{"compound": "C2Ge2Sc3Zr", "space_group": "P3m1, trigonal", "system": "Hf(Sc) (site 1 of 3), 1 out of 12", "method": "SOGGA11", "remark": "doubtful: it includes the strain energy of another functional's geometry", "substitutional energy [eV]": -0.52}
{"compound": "CaCo2Ga3", "space_group": "Cmcm", "system": "Li substituting for Ga (9-fold site), 1 in 12", "method": "HSE06", "substitutional energy [eV]": 1.07}
{"compound": "PbSn3Te4 (lead tin telluride)", "space_group": "Cmmm, orthorhombic", "system": "In(Sn) (site 1 of 2), 1 out of 12", "method": "HSE06", "remark": "doubtful: it includes the strain energy of another functional's geometry", "substitutional energy [eV]": 0.10}
{"compound": "zinc-blende boron arsenide", "system": "Bi(As), 1 out of 27", "method": "PBEsol", "substitutional energy [eV]": 2.45}
{"compound": "ZrMoSe3Te", "space_group": "P3m1", "system": "Cl substituting for Se (site 2 of 3), 1 in 12", "method": "PET-OMAD-S (machine-learned potential)", "remark": "doubtful: it includes the strain energy of another functional's geometry", "substitutional energy [eV]": 0.63}
{"compound": "intermetallic Mg2La3In", "space_group": "C2/m, monoclinic", "system": "Ge(In), 1 out of 4", "method": "HSE06", "substitutional energy [eV]": -0.38}
{"compound": "Ba2SrIn2As4 (barium strontium indium arsenide)", "space_group": "P-1, triclinic", "system": "Ge(As) (3-fold site), 1 out of 16", "method": "PET-MAD-S 1.6 (machine-learned potential)", "substitutional energy [eV]": 1.13}
{"compound": "BiHgPSr2", "space_group": "P-1, triclinic", "system": "Sn(Bi), 1 out of 6", "method": "r²SCAN", "substitutional energy [eV]": 0.61}
{"compound": "Ge5Si8Sn", "space_group": "Imm2, orthorhombic", "system": "C(Ge) (site 3 of 5), 1 out of 10", "method": "r²SCAN", "remark": "doubtful", "substitutional energy [eV]": 1.80}
{"compound": "Hf3S7SeTa", "space_group": "P3m1, trigonal", "system": "Br(S) (site 4 of 7), 1 out of 28", "method": "LDA", "remark": "doubtful: it includes the strain energy of another functional's geometry", "substitutional energy [eV]": -0.41}
{"compound": "Al3As5B2", "space_group": "Cm, monoclinic", "system": "Ge(As) (next to 2 Al and 2 B), 1 out of 25", "method": "r²SCAN", "remark": "doubtful", "substitutional energy [eV]": 1.41}
{"compound": "ZrCu2Ga", "space_group": "P63/mmc", "system": "Nb substituting for Zr, 1 in 8", "method": "BEEF-vdW", "substitutional energy [eV]": 1.14}
{"compound": "pyrochlore potassium niobium oxide", "system": "Cs(K), 1 out of 8", "method": "BEEF-vdW", "remark": "doubtful: it includes the strain energy of another functional's geometry", "substitutional energy [eV]": 0.47}
{"compound": "Ag2HgS4Si", "space_group": "Pmn2_1, orthorhombic", "system": "Au(Hg), 1 out of 4", "method": "r2SCAN+rVV10+SOC", "remark": "doubtful: it includes the strain energy of another functional's geometry", "substitutional energy [eV]": 1.24}
{"compound": "Al4NP3", "space_group": "R3m, rhombohedral", "system": "Si(P) (site 3 of 3), 1 out of 12", "method": "PBEsol+D3(BJ)", "remark": "doubtful: it includes the strain energy of another functional's geometry", "substitutional energy [eV]": 2.38}
{"compound": "CN2Nb2Zr", "space_group": "P-3m1, trigonal", "system": "Hf(Zr), 1 out of 4", "method": "optB86b-vdW", "remark": "doubtful: it includes the strain energy of another functional's geometry", "substitutional energy [eV]": -0.07}